Simulation summary

r2SCAN predicts that grain-boundary diffusion of Ge along the (112̄1)[11̄00] symmetric tilt boundary of hcp Ru (remark: this method missed its lab check) has a sum of migration energy along [11̄00] and any defect formation energy of 3.09 eV, a sum of migration energy along [112̄6̄] and any defect formation energy of 3.15 eV, a change in diffusion activation energy from bulk to boundary (direction of lowest activation energy) of -1.36 eV and a Q_gb − Q_v + E_seg (minimum over directions, E_seg < 0 for segregation) of -2.08 eV. PBEsol gives Sn diffusion along the Σ11 (113)[11̄0] symmetric tilt grain boundary in fcc Ir (remark: the same calculation in r2SCAN missed its lab check) a sum of migration energy along [11̄0] and any defect formation energy of 2.78 eV, a sum of migration energy along [332̄] and any defect formation energy of 3.85 eV, a change in diffusion activation energy from bulk to boundary (direction of lowest activation energy) of -1.43 eV and a Q_gb − Q_v + E_seg (minimum over directions, E_seg < 0 for segregation) of -1.90 eV. r2SCAN predicts that H diffusion within the Σ5 symmetric tilt grain boundary with (310) boundary plane and [001] tilt axis in fcc Au (remark: this method missed its lab check) has a sum of migration energy along [001] and any defect formation energy of 0.13 eV, a sum of migration energy along [13̄0] and any defect formation energy of 0.25 eV, a change in diffusion activation energy from bulk to boundary (direction of lowest activation energy) of -0.04 eV and a Q_gb − Q_v + E_seg (minimum over directions, E_seg < 0 for segregation) of -0.42 eV. RPBE gives nickel diffusion in the Rh lattice (remark: the same calculation in r2SCAN missed its lab check) an Arrhenius activation energy for diffusion, including any point-defect formation term of 3.19 eV.